Within r2SCAN meta-GGA, the Ca-Pd-Al compound CaPd3Al2 (P6/mmm) is found to have a Ca-3d N(EF) per eV per Ca atom of 0.14, a Pd-4d N(EF) per eV per Pd atom of 0.11 and an Al-3p N(EF) per eV per Al atom of 0.31.

Dy5B2C5 (P4/ncc) was studied in r2SCAN meta-GGA, where its Dy-5d N(EF) per eV per Dy atom equals 0.50, its B-2p N(EF) per eV per B atom equals 0.14 and its C-2p N(EF) per eV per C atom equals 0.11.

Within r²SCAN+rVV10, Ba2AgSb (Amm2) is found to have a Ba-5d N(EF) per eV per Ba atom of 0.071, an Ag-4d N(EF) per eV per Ag atom of 0.004, a Sb-5s N(EF) per eV per Sb atom of 0.002 and a Sb-5p N(EF) per eV per Sb atom of 0.043.

Within r2SCAN meta-GGA, SrPdAlSi2 (I-4m2) is found to have a Sr-4d N(EF) per eV per Sr atom of 0.30, a Pd-4d N(EF) per eV per Pd atom of 0.18, an Al-3p N(EF) per eV per Al atom of 0.084 and a Si-3p N(EF) per eV per Si atom of 0.23.

the Li-Ba-Pb compound LiBa2Pb6 (Fm-3m) was studied in r2SCAN meta-GGA, where its Ba-5d N(EF) per eV per Ba atom equals 0.31, its Pb-6s N(EF) per eV per Pb atom equals 0.022 and its Pb-6p N(EF) per eV per Pb atom equals 0.30.

Within r2SCAN meta-GGA, copper gold silicide (CuAu5Si) (P4/mmm) is found to have a Cu-3d N(EF) per eV per Cu atom of 0.11, an Au-5d N(EF) per eV per Au atom of 0.11 and a Si-3p N(EF) per eV per Si atom of 0.48.

potassium sodium aluminum fluoride (K3Na2AlF9) (P-3m1) was studied in r2SCAN meta-GGA, where its Al-3p N(EF) per eV per Al atom equals 0.00 and its F-2p N(EF) per eV per F atom equals 0.40.

Zr12InAl3 (P4/mmm) was studied in r2SCAN meta-GGA, where its Zr-4d N(EF) per eV per Zr atom equals 0.75, its In-5s N(EF) per eV per In atom equals 0.014, its In-5p N(EF) per eV per In atom equals 0.22 and its Al-3p N(EF) per eV per Al atom equals 0.20.